Simulation summary

| formula | symmetry | functional | K0 [GPa] | experiment |
|---|---|---|---|---|
| CrPS3 | C2/m, monoclinic | r2SCAN+rVV10 | 35 | - |
| BaGa2As2O7 | Pnma, orthorhombic | r2SCAN | 33 | - |
| Ba3MnTa2O9 | P-3m1 | r2SCAN | 148 | - |
| La2MoO6 | I41/acd, tetragonal | r2SCAN | 104 | - |
| ReP3 | Pnma, orthorhombic | r2SCAN | 182 | - |
| HgCd2 | I4/mmm, tetragonal | r2SCAN | 49 | - |
| jacobsite (manganese ferrite) | - | r2SCAN | 171 | bulk modulus = 185 GPa (spinel) |
| SnAsSe3 | R3m, rhombohedral | r2SCAN+rVV10 | 41 | - |